* Cl-substituted 2H-WS2 (P63/mmc, 2.08% of S replaced, N_Cl = 7.7×10²⁰ cm⁻³), bulk layered, fixed cell of the undoped crystal (r2SCAN+rVV10), periodic neutral dopants, 3m site, SOC excluded: LAK on r2SCAN+rVV10 geometries (remark: not checked against measurements; another form is close in energy, and other methods may prefer it; its carriers are neither clearly free nor bound) height of the conduction valley at 0.25 of the K-to-H distance above the conduction band minimum in the pristine host 0.163 eV, doping-induced change in the separation from the CB minimum of the conduction valley at 0.25 of the way from K to H 0.086 eV